reactant adduct in the vapor-phase protolysis step WO(OH)F3 + H2O → WO(OH)2F2 + HF, singlet spin state by ωB97X-D3(BJ) → W-F internuclear distance for the bond broken in going from reactants to products 1.88 Å, MBO(W–F) for the bond broken during the reaction 0.96, H-O internuclear distance for the bond broken in going from reactants to products 0.97 Å, MBO(H–O) for the bond broken during the reaction 0.96, r_W–O (bond formed during the reaction) 2.44 Å, Mayer bond order for the tungsten–oxygen bond established in the course of the reaction 0.24
gas-phase dissociative ionization e⁻ + Se(NH2)(NHtBu) → Se(NHtBu)⁺ + NH2 + 2 e⁻ by B2GP-PLYP-D3(BJ)//ωB97X-D3(BJ) (remark: not checked against measurements) → Eth (thermochemical, 0 K) 9.80 eV
subsurface interstitial P under the Si/Ti-terminated TiSi(210) surface, axes b < c < a, 1.0 P atoms/nm², most stable site up to 2.15 Å deep by rev-vdW-DF2 (remark: metastable, as a structure with a displaced host atom lies over 1 eV lower) → max. host atom displacement 0.70 Å, host deformation energy 1.79 eV
aqueous Ge(OGeH3)2(OH)-OGeH3 + HF2⁻ reaction (Ge–O cleavage, GeO2 cluster model), 3 additional explicit water molecules, 1 M etchant, associative mechanism by ωB97M-V/SMD//B3LYP-D4 (remark: this method missed its lab check; the vibrations don't confirm a saddle) → Gibbs free energy change from the isolated reactants to the second transition state (hydrogen transfer) at 25 °C 17.5 kJ mol⁻¹
one Sb adatom at the A step of Zn(0001), the step with a square microfacet by transition-state theory on PBEsol with r²SCAN+rVV10's prefactor (remark: the same calculation in r2SCAN+rVV10 missed its lab check on barriers) → periphery-diffusion hopping rate per path along the foot of the step at 25 °C 7100 s⁻¹, periphery-diffusion hopping rate per path along the foot of the step at 100 °C 380000 s⁻¹, periphery-diffusion hopping rate per path along the foot of the step at 250 °C 3.5e+07 s⁻¹, periphery-diffusion hopping rate per path along the foot of the step at 400 °C 4.3e+08 s⁻¹
nickel disilicide [Fm-3m], vacancy-assisted Cd migration, Si sublattice, paired with V_Si, rich limits at the elemental references or the onset of spontaneous vacancy formation, other compounds not considered by r2SCAN (remark: this method missed its lab check; an upper bound; diffusion in real samples may be far faster) → activation energy of diffusion with equilibrium vacancies, Ni-rich 1.38 eV, activation energy of diffusion with equilibrium vacancies, Si-rich 1.55 eV
normal spinel magnesium aluminium oxide, substitutional Si on the Al site by DD-RSH-CAM (remark: a lower state may be missing; a further charge may be stable; this method missed its lab check) → highest stable defect charge state 1 e, lower end of the stable charge-state range -1 e
amorphous mixed oxide of indium, gallium and zinc in the atomic proportions 3:2:1, O atom (bonded to 3 In and 1 Ga; 2.96 Å from the defect) at an O vacancy holding one H (charge -1; as H on metal; the missing O was bonded to 1 In, 1 Ga and 1 Zn; nearest metals In at 1.7 Å, Ga at 1.8 Å, Ga at 2.7 Å, Ga at 3.1 Å and In at 3.7 Å) by r2SCAN (remark: not checked against measurements; a learned potential made the glass; metals trap two of the electrons, and in HSE06 such forms are almost never as stable as charge +1; includes a lasting rearrangement of the glass; without the cell's charged background, about 0.2 eV higher per unit of positive charge; with the core hole its sign may differ) → O 1s binding energy shift without final-state effects, relative to the O average in the defect-free film 0.29 eV, O 1s binding energy shift without final-state effects, relative to the same atom in the absence of the defect -0.25 eV
C [Fd-3m], Ge on C's site next to a vacancy of C, charge 0, spin 1, about D3d symmetry, nucleus: C with 4 C at 1.54 to 1.56 Å, 2.46 Å from the atom with the most spin, mean of 6 alike by DD-PBE0 on HSE06 geometries → A_iso(¹³C) 4.87 MHz, axial component b of the carbon-13 hyperfine tensor (A∥ = a + 2b) 1.16 MHz, site spin magnetisation (Voronoi-cell integration) 0.016 electrons
reaction BH3* + I* → BH2* + HI* on Mo(321) precovered with 6.3 I per nm², periodic surface cell of 1.11 square nanometres by r²SCAN+rVV10//rev-vdW-DF2 (remark: not checked against measurements; an adsorbed state may be short-lived) → reaction energy at infinite separation of the adsorbed species 1.41 eV
amorphous mixed oxide of indium, gallium and zinc in the atomic proportions 1:4:1, O atom (neighbours Ga at 1.82 Å (which has 4 O), In at 2.17 Å (6 O), Ga at 2.24 Å (5 O); 3.92 Å from the defect) at an O vacancy (charge +2; the missing O was bonded to 2 Ga and 1 Zn; nearest metals Ga at 2.2 Å, Zn at 2.5 Å, Ga at 2.9 Å, Ga at 3.0 Å and Ga at 3.2 Å) by LAK ΔSCF on r²SCAN geometries (remark: not checked against measurements; a learned potential made the glass; includes a lasting rearrangement of the glass; without the cell's charged background, about 0.2 eV higher per unit of positive charge) → O 1s core-level shift (CLS) from the mean O binding energy in the pristine film -0.54 eV
three-step thermal ALD of Co on the Co(0001) surface with sequential CoH(PF3)4, O2 and CH3OH exposures, doses: 10 Pa for 2 s then 100 Pa for 10 s then 100 Pa for 10 s, with 5 s purges by a mean-field microkinetic model on rev-vdW-DF2 (worse than guessing on published processes) (remark: this model missed its lab check; may miss an oxide, with no Hubbard U; unlimited, CVD-like growth from an endless supply of gas, with solid Co2P favoured; not yet steady) → net Co growth per cycle at 200 °C 0.25 atoms/nm²
reaction Ir(Me-amd)(CO)2* → Ir(CO)2* + Me-amd* on Ir(111) precovered with 23.0 B per nm², 1.61 nm² cell, Me-amd: N,N'-dimethylacetamidinate by harmonic transition-state theory on optB88-vdW//rev-vdW-DF2 (remark: the same calculation in rev-vdW-DF2 missed its lab check on clean surfaces' barriers; the layer has a lower arrangement that the search missed; the barrier may be far too high, as the path may not begin at the reactant's lowest pose; the search may have missed a lower arrangement of the layer; DFT didn't follow the whole path; may be too fast, as any rise to the separated fragments isn't counted) → log10 of the forward rate coefficient in s⁻¹ at 200 °C -0.5, log10 of the forward rate coefficient in s⁻¹ at 300 °C 1.9, log10 of the forward rate coefficient in s⁻¹ at 400 °C 3.5, base-10 logarithm of the reactive sticking coefficient at 300 °C 0.0
substitutional lanthanum at the Hf site in the 180° polarization domain wall lying on (010) in Pca2_1 HfO2, no sign change of the tetragonal X2⁻ mode, polar layers in register, net charge -1, defect at fractional position (0, 0, 0) of the nonpolar parent, wall area 106 Å² per defect, wall migration by the shift-inside path (O stays in its cation tetrahedron) by LDA on r²SCAN+rVV10 geometries (remark: not checked against measurements; uncorrected for its images' field, which can attract the wall; may be far too low, as this method favours a form midway through the step) → easier-direction activation barrier for a domain-wall step across the defect 0.054 eV, activation energy of the single wall step that crosses the defect, taken in the harder direction 0.552 eV
amorphous Ti35Al15N50 with one Ti atom replaced by K, site-averaged by r2SCAN (remark: not checked against measurements; a learned potential made the glass; only 1 site gave a value; sites were chosen for an easy hop of the host's atom) → impurity–vacancy binding energy with a neighboring V_Ti (positive values mean attraction) 1.29 eV, hopping barrier to a neighbouring vacant Ti site 0.17 eV
4H-carborundum, substitutional Na on the C site, 4H polytype, C(h) site, +2 charge state, 1 unpaired electron, off-site Na akin to an interstitial adjacent to a vacancy, 1×10^20 cm⁻³ defects, no phonon–carrier scattering by HSE06 (partly with r²SCAN force constants) + T-matrix and Boltzmann transport (remark: the same calculation in r2SCAN missed its lab check on dopants that give free carriers; the defect's scattering is probably a little low; leaves out scattering by the defect's spin or reorientation; from a small supercell, whose images affect the defect strongly; rough, as a distortion around the defect is nearly unstable) → mean phonon-defect scattering rate τ⁻¹ at a frequency of 2 THz 3.9 ns⁻¹, mean phonon-defect scattering rate τ⁻¹ at a frequency of 3 THz 400 ns⁻¹, mean phonon-defect scattering rate τ⁻¹ at a frequency of 4 THz 73 ns⁻¹, mean phonon-defect scattering rate τ⁻¹ at a frequency of 6 THz 130 ns⁻¹, mean phonon-defect scattering rate τ⁻¹ at a frequency of 8 THz 150 ns⁻¹, mean phonon-defect scattering rate τ⁻¹ at a frequency of 12 THz 150 ns⁻¹
amorphous mixed oxide of indium, gallium and zinc in the atomic proportions 1:3:6, O atom (bonded to 1 In and 2 Ga; 3.49 Å from the defect) at an O vacancy with one H 2.4 Å away (charge -1; as H on metal; the missing O was bonded to 2 In, 1 Ga and 1 Zn; the metals nearest to the vacant site are In at 1.7 Å, Ga at 1.9 Å, Zn at 2.3 Å, In at 2.6 Å and Zn at 3.4 Å) by r2SCAN (remark: not checked against measurements; a learned potential made the glass; it may ionize in a larger cell; metals trap two of the electrons, and in HSE06 such forms are almost never as stable as charge +1; without the cell's charged background, about 0.2 eV higher per unit of positive charge; with the core hole its sign may differ) → O 1s binding energy shift without final-state effects, relative to the O average in the defect-free film 0.05 eV, O 1s binding energy shift without final-state effects, relative to the same atom in the absence of the defect 0.07 eV
cubic Y2O3 [Ia-3], Ca on Y's site next to Ca on Y's site, in its lowest form at each charge by r2SCAN (remark: not checked against measurements) → lowest eigenvalue of the elastic dipole tensor in charge state 0 (positive for lattice expansion) 0.0 eV, second-largest principal component of the elastic dipole tensor for charge state 0 (positive if the defect expands the lattice) 8.8 eV, largest principal value of the elastic dipole tensor in charge state 0 (positive for lattice expansion) 10.8 eV
α-cristobalite SiO2(101) with 4.9 single silanols per nm², band of the bend of OH bonded to Si (mixed with the Si-O stretch of OH bonded to Si; motion of the slab's own bonds; one mode per cell) at the reacting site before the step O-H* + BCl3 → O-BCl2* + HCl, 1.6 nm² cell by r²SCAN+rVV10 (remark: such values missed their lab check in r2SCAN+rVV10) → harmonic vibrational wavenumber ν̃ 983 cm-1
nickel(223) surface [Fm-3m], unreconstructed (111) vicinal by LDA on rescaled PBEsol geometries (remark: not checked against measurements) → surface formation energy 2.8 J m⁻²; vs expt.: Ni (Fm-3m): mean surface energy 2.385 J/m² (high temperature, printed temperature unit doubtful)
atomic H on the Si-terminated Mo3Si(110) surface, the most weakly bound atom of an adsorbed layer of 10.3 H atoms/nm² (7 per cell), with the others left on the surface, most stable site by rev-vdW-DF2 → perpendicular height of hydrogen measured from the outermost atoms of the clean surface 0.97 Å, nearest-neighbor H–Si distance 1.68 Å, nearest-neighbor H–Mo distance 1.89 Å, r(H···H) to the closest other H in the layer 2.22 Å, atoms-in-molecules (AIM) charge of hydrogen -0.48 e
tetragonal PbTiO3 [P4mm], Se on O's site, on the 1b site with 1 Ti neighbours at a mean 1.76 Å by r2SCAN → QTAIM charge of the Se atom with the defect in the +6 charge state 1.42 e, QTAIM charge of the Se atom with the defect in the +1 charge state -0.68 e, QTAIM charge of the Se atom with the defect in the 0 charge state -0.94 e
amorphous phase of InGaZnO4, reaction Zn-O + H2S → Zn-SH + H-O of one molecule with one Zn-O bond, at one 2.06 Å bond picked as typical, with the attacked Zn bonded to 5 O, and the leaving O to 1 Ga, 1 Zn and 2 In at angles of 95°, 104° and 125° to the bond by rev-vdW-DF2 on r²SCAN+rVV10 geometries (remark: the same calculation in r2SCAN+rVV10 missed its lab check on reaction energies; a learned potential made the glass; other bonds change too; the search is unsure in glasses with a metal; the molecule falls apart with no barrier; includes a lasting rearrangement of the glass) → ΔE_rxn (vs. free molecule + empty glass, negative = favourable) 1.92 eV
BaTiO3-based perovskite alloy with 3 La on the Ba sublattice and 3 Al on the Ti sublattice per 8 formula units, Cm structure, one quasi-random supercell, no external stress, pseudo-cubic axes a, b, c from shortest to longest by PBEsol (remark: not checked against measurements; includes local shifts around the defects) → mean Ti polar displacement ⟨ua⟩ 0.010 Å, polar displacement parallel to b averaged over titanium sites 0.007 Å, average polar displacement of Ti along c 0.007 Å
zinc blende AlN with Ga on 8.33% of the cation sites and Lu on 8.33% of the cation sites, stress-free, one quasi-random Al40Ga4Lu4N48 cell by LDA (remark: not checked against measurements) → lattice parameter a 4.409 Å
InSb:Sn (F-43m, N_Sn = 9.0×10²⁰ cm⁻³, 6.25% of In sites), periodic dopant array, charge state q = 0, cell fixed to the undoped r2SCAN+rVV10 lattice, no SOC by HSE06 on r²SCAN geometries (remark: this method missed its lab check) → calculated bandgap shift upon doping, measured between the host-like band edges -0.140 eV
amorphous In-Ga oxide (In:Ga = 1:5), In atom (neighbours O at 2.08, 2.10, 2.18 and 2.20 Å; H at 1.76 Å; nearest metal Ga at 2.98 Å; 1.76 Å from the defect) at interstitial H (charge -1; as H on metal; nearest metals In at 1.8 Å, Ga at 2.5 Å, Ga at 2.7 Å, Ga at 2.9 Å and Ga at 3.0 Å) by HSE06 on r²SCAN geometries (remark: such values missed their lab check, which had only other elements; a learned potential made the glass; usually not the lowest form at this charge; the sign means little, as η is near 1) → indium-115 quadrupolar coupling C_Q 428 MHz, quadrupole asymmetry parameter η 0.98
gas-phase abstraction Ta((CH3)3CN)(N(CH3)2)3 + OH → Ta((CH3)3CN)(CH3NCH2)(N(CH3)2)2 + H2O by r²SCAN-D4//ωB97X-D3(BJ) (remark: the same calculation in ωB97M-V missed its lab check on transition metals' reaction enthalpies) → heat of reaction ΔH at 298 K -122.3 kJ mol⁻¹
ferroelectric orthorhombic (Pca2_1) HfO2(111) sandwiched between short-circuited Ag(111) electrodes, 6 cation monolayers, single-domain state, abrupt contacts to face-centred cubic Ag strained onto the film, P defined relative to centrosymmetric cubic fluorite by RPBE on r²SCAN+rVV10 geometries (remark: the same calculation in r2SCAN+rVV10 missed its lab check; the electrode is strained by up to 7.0%; an electrode reconstructed; includes any change in the interface's bonding) → electron barrier change ΔΦn upon polarization switching (away from the electrode minus toward it) 0.57 eV
clean (0001) surface of ruthenium, band of the symmetric C-H stretch of CH3 bonded to Si (one mode per cell) at the reacting site after the step SiHMe3 → SiMe3* + H*, slab model with a cell area of 1.0 nm² by rev-vdW-DF2 (remark: not checked against measurements; the product may have lower forms) → surface-normal component of the infrared intensity per cell 8.6 km/mol
LiF surface with (100) orientation, reaction Li* + F* + 2 CH3CN(g) → Li vacancy + LiF(CH3CN)2(g) at a top Li atom (originally bonded to 5 F), in-plane supercell area: 1.18 nm2 by RPBE//r²SCAN+rVV10 (remark: not checked against measurements) → overall reaction energy per atom removed 2.01 eV
clean (111) surface of aluminum, gain peak (mostly the antisymmetric deformation of CH3 bonded to C; the higher in wavenumber of 2 such) in the infrared difference spectrum (after less before, reacting groups only, field normal to the surface, 20 cm-1 line width) of the step Ru(dmbd)(CO)3 → Ru(dmbd)(CO)2* + CO* (dmbd = 2,3-dimethylbutadiene), slab model with a cell area of 1.1 nm² by r²SCAN+rVV10 (remark: such values missed their lab check in r2SCAN+rVV10; the product may have lower forms) → harmonic vibrational wavenumber ν̃ 1482 cm-1